compound & symmetry & system & theory & result \\
\hline
Sr$_{2}$EuMgSi$_{2}$O$_{8}$ & No. 14 & - & harmonic phonons (r2SCAN, with PBEsol+U's Born charges) & lowest optical phonon at Γ (negative if imaginary) by r2SCAN 34 cm⁻¹; highest phonon at Γ without the LO shift by r2SCAN 1069 cm⁻¹; lowest phonon among the waves that double the cell (negative if imaginary) by r2SCAN 35 cm⁻¹; most imaginary phonon (negative, or 0 if there is none) by r2SCAN 0 cm⁻¹; top of the phonon spectrum by r2SCAN 1070 cm⁻¹; mean phonon frequency by r2SCAN 390 cm⁻¹ \\
Ba$_{2}$SrAu$_{2}$Al$_{2}$O$_{5}$ & No. 24 & element: Au & r2SCAN, harmonic & lowest optical phonon at Γ (negative if imaginary) by r2SCAN 32 cm⁻¹; highest phonon at Γ without the LO shift by r2SCAN 833 cm⁻¹; lowest phonon among the waves that double the cell (negative if imaginary) by r2SCAN 14 cm⁻¹; most imaginary phonon (negative, or 0 if there is none) by r2SCAN 0 cm⁻¹; top of the phonon spectrum by r2SCAN 844 cm⁻¹; mean phonon frequency by r2SCAN 286 cm⁻¹ \\
Cs$_{2}$LuGaO$_{4}$ & No. 1 & - & r2SCAN, harmonic & lowest optical phonon at Γ (negative if imaginary) by r2SCAN 15 cm⁻¹; highest phonon at Γ without the LO shift by r2SCAN 825 cm⁻¹; lowest phonon among the waves that double the cell (negative if imaginary) by r2SCAN -15 cm⁻¹; top of the phonon spectrum by r2SCAN 825 cm⁻¹ \\
HgBr2 & R-3m & - & r2SCAN+rVV10, harmonic & lowest optical phonon at Γ (negative if imaginary) by r2SCAN 39 cm⁻¹; highest phonon at Γ without the LO shift by r2SCAN 143 cm⁻¹; lowest phonon among the waves that double the cell (negative if imaginary) by r2SCAN 17 cm⁻¹; most imaginary phonon (negative, or 0 if there is none) by r2SCAN 0 cm⁻¹; top of the phonon spectrum by r2SCAN 151 cm⁻¹; mean phonon frequency by r2SCAN 85 cm⁻¹ \\
HfSiOTe3 & Cmmm & - & r2SCAN, harmonic & lowest optical phonon at Γ (negative if imaginary) by r2SCAN 43 cm⁻¹; highest phonon at Γ without the LO shift by r2SCAN 791 cm⁻¹; lowest phonon among the waves that double the cell (negative if imaginary) by r2SCAN 20 cm⁻¹; most imaginary phonon (negative, or 0 if there is none) by r2SCAN 0 cm⁻¹; top of the phonon spectrum by r2SCAN 811 cm⁻¹; mean phonon frequency by r2SCAN 183 cm⁻¹ \\
Y$_{3}$RhO & No. 62 & - & r2SCAN, harmonic & lowest optical phonon at Γ (negative if imaginary) by r2SCAN 47 cm⁻¹; highest phonon at Γ without the LO shift by r2SCAN 346 cm⁻¹; lowest phonon among the waves that double the cell (negative if imaginary) by r2SCAN 37 cm⁻¹; most imaginary phonon (negative, or 0 if there is none) by r2SCAN 0 cm⁻¹; top of the phonon spectrum by r2SCAN 346 cm⁻¹; mean phonon frequency by r2SCAN 164 cm⁻¹ \\
KZnGa$_{3}$P$_{4}$ & No. 156 & - & r2SCAN, harmonic & lowest optical phonon at Γ (negative if imaginary) by r2SCAN 52 cm⁻¹; highest phonon at Γ without the LO shift by r2SCAN 393 cm⁻¹; lowest phonon among the waves that double the cell (negative if imaginary) by r2SCAN 24 cm⁻¹; most imaginary phonon (negative, or 0 if there is none) by r2SCAN 0 cm⁻¹; top of the phonon spectrum by r2SCAN 421 cm⁻¹; mean phonon frequency by r2SCAN 220 cm⁻¹ \\
Pt16Sn16S15 & R3 & - & r2SCAN, harmonic & lowest optical phonon at Γ (negative if imaginary) by r2SCAN 59 cm⁻¹; highest phonon at Γ without the LO shift by r2SCAN 318 cm⁻¹; lowest phonon among the waves that double the cell (negative if imaginary) by r2SCAN 51 cm⁻¹; most imaginary phonon (negative, or 0 if there is none) by r2SCAN 0 cm⁻¹; top of the phonon spectrum by r2SCAN 321 cm⁻¹; mean phonon frequency by r2SCAN 181 cm⁻¹ \\
yttrium heptatantalate (YTa$_{7}$O$_{19}$) & No. 6 & - & r2SCAN, harmonic & lowest optical phonon at Γ (negative if imaginary) by r2SCAN -53 cm⁻¹; highest phonon at Γ without the LO shift by r2SCAN 970 cm⁻¹; lowest phonon among the waves that double the cell (negative if imaginary) by r2SCAN -64 cm⁻¹; most imaginary phonon (negative, or 0 if there is none) by r2SCAN -64 cm⁻¹; top of the phonon spectrum by r2SCAN 1007 cm⁻¹ \\
Tm$_{3}$O$_{4}$F & No. 12 & - & r2SCAN, harmonic & lowest optical phonon at Γ (negative if imaginary) by r2SCAN 46 cm⁻¹; highest phonon at Γ without the LO shift by r2SCAN 646 cm⁻¹; lowest phonon among the waves that double the cell (negative if imaginary) by r2SCAN -16 cm⁻¹; most imaginary phonon (negative, or 0 if there is none) by r2SCAN -16 cm⁻¹; top of the phonon spectrum by r2SCAN 648 cm⁻¹ \\
Li$_{4}$Al$_{2}$Ti$_{5}$Nb$_{4}$O$_{25}$ & No. 1 & - & r2SCAN, harmonic & lowest optical phonon at Γ (negative if imaginary) by r2SCAN 54 cm⁻¹; highest phonon at Γ without the LO shift by r2SCAN 1010 cm⁻¹; lowest phonon among the waves that double the cell (negative if imaginary) by r2SCAN 43 cm⁻¹; most imaginary phonon (negative, or 0 if there is none) by r2SCAN 0 cm⁻¹; top of the phonon spectrum by r2SCAN 1035 cm⁻¹; mean phonon frequency by r2SCAN 408 cm⁻¹ \\
LiN$_{2}$ & No. 166 & - & r2SCAN, harmonic & lowest optical phonon at Γ (negative if imaginary) by r2SCAN 249 cm⁻¹; highest phonon at Γ without the LO shift by r2SCAN 2038 cm⁻¹; lowest phonon among the waves that double the cell (negative if imaginary) by r2SCAN 110 cm⁻¹; most imaginary phonon (negative, or 0 if there is none) by r2SCAN 0 cm⁻¹; top of the phonon spectrum by r2SCAN 2038 cm⁻¹; mean phonon frequency by r2SCAN 476 cm⁻¹ \\